| Formula | Case | Theory | TS bond length of the new B-O bond [angstrom] | TS bond length of the new H-O bond [angstrom] | TS bond length of the new H-N bond [angstrom] | Interatomic O-H distance at the TS for the shorter of two bonds that break [angstrom] | Interatomic O-H distance at the TS for the longer of two bonds that break [angstrom] | Saddle-point distance R(B···N) of the bond broken in the reaction [angstrom] |
|---|---|---|---|---|---|---|---|---|
| α-cristobalite SiO₂(101) with a single-silanol density of 4.9 nm⁻² | reaction O-B(NMe2)2* + H2O → O-B(NMe2)(OH)* + HNMe2 (co-reactant's ligand exchange; following O-H* + B(NMe2)3 → O-B(NMe2)2* + HNMe2; the grafted B is bonded to one O of the surface), computational cell spanning 1.63 nm^2 | r²SCAN+rVV10 | 2.26 | 1.28 | 1.06 | 1.14 | 1.71 | 1.57 |